First-principles data

Formula, System, Method, Remark, ⁶⁷Zn quadrupolar coupling constant C_Q [MHz], ηQ
low-density amorphous structure of InGaZnO4 at 5.24 grams per cubic centimetre, "Zn atom (bonded to 4 O; 3.49 Å from the defect) at an O vacancy (charge 0; the missing O was bonded to 1 In, 1 Ga and 1 Zn; nearest metals In at 1.4 Å, Ga at 1.4 Å, Zn at 2.6 Å, Zn at 3.4 Å and Zn at 3.5 Å)", DFT-r2SCAN, such values missed their lab check; a learned potential made the glass, -22.2, 0.50